Calculated properties

crystal, case, functional, zero-point energy [eV]
gaseous BH(OiPr)⁺, "singlet, cation of: hydrido(isopropoxo)boron", ωB97X-D3(BJ), 3.008
gaseous Mo(C4H6)(CO)2⁻, "doublet, anion of: (butadiene)dicarbonylmolybdenum", ωB97X-D3(BJ), 2.784